DFT results

## the aqueous cleavage of the Si-Ge bond of Si(GeH3)(OH)2-GeH3 (a cluster model of SiGe) by F⁻, 3 further explicit waters, etchant at 1 mol/L, associative path
ωB97M-V/SMD//B3LYP-D4 results
remark: this method missed its lab check; ωB97M-V's barriers for Ge and SiGe are far above those from measured etch rates
ΔG‡ component at 25 °C from the electronic energy in vacuum: -111.0 kJ mol⁻¹
continuum solvation contribution to ΔG‡ at 25 °C: 79.1 kJ mol⁻¹
zero-point correction to the Gibbs free energy barrier at 25 °C: 13.7 kJ mol⁻¹
thermal enthalpy term in the activation free energy at 25 °C: -3.7 kJ mol⁻¹
−TΔ‡S (25 °C): 63.1 kJ mol⁻¹